| formula | case | functional | remark | result |
|---|---|---|---|---|
| amorphous InGaO_x (In/Ga = 3/1) | O atom (bonded to 4 In; to 3 In without the defect; 3.75 Å from the defect) at interstitial H (charge -1; as a hydroxyl; nearest metals Ga at 2.4 Å, In at 2.4 Å, In at 2.5 Å, In at 2.7 Å and In at 3.5 Å) | LAK on r2SCAN geometries | such values missed their lab check; a learned potential made the glass; metals trap two of the electrons, and in HSE06 such forms are almost never as stable as charge +1; includes a lasting rearrangement of the glass | ¹⁷O QCC (C_Q) 3.70 MHz |
| fluorinated wz-ZnO(10-10), 11.9 F nm⁻² | ligand transfer F* + PCl3 → Cl* + PFCl2, which hands Cl to a top Zn atom (originally bonded to 4 F and 1 O), surface unit cell of 1.34 nm² | ωB97M-V//r2SCAN+rVV10 | not checked against measurements; the product has a lower form; the surface is metastable, as it has a lower form | net reaction energy including product desorption, relative to the separated reactants -0.08 eV; reaction energy of the product desorption step 0.58 eV |
| a single W adatom at a close-packed step of Ir(100) | - | transition-state theory on RPBE with r2SCAN+rVV10's prefactor | the same calculation in r2SCAN+rVV10 missed its lab check on barriers; the adatom is metastable, as it's lower once it enters or rearranges the surface; the prefactor is assumed, and may be tenfold off | interlayer mass-transport rate per path, exchange mechanism, downward, at 25 °C 1.2e-05 s⁻¹; interlayer mass-transport rate per path, exchange mechanism, downward, at 100 °C 0.037 s⁻¹; interlayer mass-transport rate per path, exchange mechanism, downward, at 250 °C 330 s⁻¹; interlayer mass-transport rate per path, exchange mechanism, downward, at 400 °C 53000 s⁻¹ |
| Y- and Cl-doped o-ZrO₂ (Pca2₁), Y on 3.12% of cation sites and Cl on 1.56% of anion sites | unstressed, a single quasi-random Zr₃₁YO₆₃Cl supercell, uniform P reversal in which polar and spacer layers trade places | DFT-r2SCAN | not checked against measurements | end-point energy difference of the switching path (final minus initial) at fixed dopant arrangement 25.8 meV per formula unit; c-axis spontaneous polarization, half the polarization change on switching 47.4 μC cm⁻² |